Q: What does HSE06+D3 give for CdZn8O9HF in Cmc21?
A: The theoretical bandgap is 1.98 eV.

Task: estimate the r2SCAN+rVV10 result for SnO2 in P21/c.
Answer: theoretical bandgap 2.08 eV
Measurements on SnO2 (rutile, P42/mnm) find a band gap of 3.7 eV.

Task: estimate the DFT-HSE06 result for Zn23SiS24 in Cm.
Answer: theoretical bandgap 1.79 eV

Q: What does GW (G0W0 from r2SCAN) give for BiKO3 in R-3 (start: r²SCAN)?
A: The theoretical bandgap is 3.15 eV.
As measured, BiKO3 (phase not stated) has a band gap of 2.04 eV.

Task: estimate the DFT-HSE06 result for Sr2Bi2O7 in Imma.
Answer: theoretical bandgap 1.80 eV

Task: estimate the DFT-HSE06 result for BiRhSb in P21/c.
Answer: theoretical bandgap 0.00 eV

Task: estimate the DFT-HSE06 result for Na2SnO6H6 in R-3.
Answer: theoretical bandgap 5.45 eV

Task: estimate the DFT-HSE06 result for GeSi7 in R-3m.
Answer: theoretical bandgap 1.07 eV

Q: What does r2SCANh give for Ca2RhNbO6 in P21/c?
A: The theoretical bandgap is 2.32 eV.

Task: estimate the DFT-r2SCAN result for PmBO3 in Pnma (remark: 4f levels left out).
Answer: theoretical bandgap 5.31 eV

Q: What does DFT-HSE06 give for Sc3Li2RbO6 in P-3m1?
A: The theoretical bandgap is 5.06 eV.

Q: What does r2SCAN0 give for LiSr15(O2)16 in Cm?
A: The theoretical bandgap is 2.03 eV.

Task: estimate the DFT-r2SCAN result for MnSiTe3 in R-3.
Answer: theoretical bandgap 0.00 eV

Q: What does DD-r2SCANH with spin-orbit coupling give for TiLaClF6 in P63/mmc?
A: The theoretical bandgap is 5.88 eV.

Q: What does r2SCAN+rVV10 give for InTeI in P21/c?
A: The theoretical bandgap is 1.96 eV.

Q: What does DFT-r2SCAN give for Zn2As2O7 in P21/c?
A: The theoretical bandgap is 2.67 eV.